First-principles data

Task: estimate the HSE06@PBE result for a 2D slab of ordered In0.5Ga0.5Se (P3m1, No. 156) (1L) (remark: doubtful).
Answer: ionization potential (IP) 6.31 eV

Q: What does MACE-MPA-0 (machine-learned potential) give for HfOSe7Ta3 (Pmm2, No. 25)?
A: The formation enthalpy is -0.95 eV/atom.

Task: estimate the HSE06@PBE result for the (0001) face of beta-silicon nitride (7.3-Å-thick slab).
Answer: electron affinity (EA) 3.34 eV
Experiment gives Si3N4 (amorphous) an electron affinity of 2.1 eV.

Task: estimate the SevenNet-l3i5+D3(BJ) (machine-learned potential) result for the (110) face of zinc-blende aluminum nitride (15.6-Å-thick slab).
Answer: surface energy σ 2.74 J/m2